Simulation summary

[DFT-LDA] tetragonal Ca2CuN2 [#139], neutral Ca monovacancy, supercell size: 25 atoms, reference: pure elements (remark: doubtful: it includes the strain energy of another functional's geometry): ΔEf = 6.10 eV
[HSE] rhombohedral CaNbO3 [#161], (11-20) surface plane, 5.6 Å thick layer: work function = 2.66 eV
[r²SCAN] WCo8 [I4/mmm], (001) surface, 7.0 Å film (remark: doubtful): work function = 4.43 eV
[mBEEF] In4Ga2As3Sb3 [P3m1], neutral Sb vacancy (site 2 of 3), 36-atom cell, from the pure elements (remark: doubtful: it includes the strain energy of another functional's geometry): ΔEf = 2.01 eV
[HISS] rhombohedral Cr2Ti3Hf2N7 [#160], C replacing N (site 2 of 7), x_C = 14.3%: total spin moment ms of the cell = 5.687 μB, maximum local spin moment = 2.517 μB
[HSE] monoclinic Sn3Ge5Si4 [#6], B replacing Si (next to 3 Ge and 1 Si), x_B = 6.25%: D(E) averaged from about 0.4 eV below to about 0.4 eV above EF = 0.082 states/eV per atom
[mBEEF] monoclinic Sn3Ge4Se2Te5 [#8], S replacing Te (site 4 of 5), x_S = 20%: computed widest band gap in the vicinity of the Fermi level = 0.220 eV, computed energy of the lowest unoccupied state relative to the highest occupied state = 0.220 eV
[GGA-PBEsol] KAu3Sn3 [Pmmn], (100) surface, 11.6 Å film: γ_surf = 0.55 J m-2
[PBEsol+DMFT] cubic HfV [#221]: largest long-lived d-shell local moment in the paramagnetic state = 2.373 μB, largest unscreened (instantaneous) d-shell local moment = 2.800 μB
[HSE] In4AlN2As3 [R3m], (11-20) surface, 5.9 Å film (remark: doubtful: it includes the strain energy of another functional's geometry): γ_surf = 0.51 J m-2
[DFT-LDA] cubic ZrB12 [#225], (001) surface plane, 11.0 Å thick layer: D(E) averaged from about 0.2 eV below to about 0.2 eV above EF = 0.169 states/eV per atom
[HSEsol] hexagonal Hf4C2AsSe [#187]: D(E) averaged from about 0.2 eV below to about 0.2 eV above EF = 0.269 states/eV per atom